[r2SCAN+U] Bi12CoO20 [I23]: depth of the other spin channel's band edge below the valence band maximum = 0.24 eV, width of the fully spin-polarized energy window above the CBM = 1.30 eV
[r2SCAN+U] BaMn2O(PO4)2 [C2]: depth of the other spin channel's band edge below the valence band maximum = 0.87 eV, width of the fully spin-polarized energy window above the CBM = 1.66 eV